First-principles data

compound & case & method & remark & standard deviation of the complete electron paramagnetic resonance line shape from hyperfine coupling to indium, gallium and hydrogen nuclei [mT] & standard deviation σ of the entire In, Ga and H hyperfine pattern in ESR after removing the nucleus with the largest contribution [mT] & PR_spin (fraction of cell, ≈170 atoms) \\
\hline
low-density amorphous InGaZnO$_{4}$ (4.75 g/cm³) & O vacancy holding one H (charge 0; as H on metal; the missing O was bonded to 2 In, 1 Ga and 1 Zn; nearest metals In at 1.9 Å, In at 2.5 Å, Zn at 2.6 Å, Ga at 2.9 Å and Zn at 3.4 Å) & HSE06 on r2SCAN geometries & not checked against measurements; a learned potential made the glass; it may ionize in a larger cell; this form is never the stable one in HSE06 & 114.7 & 33.9 & 0.028 \\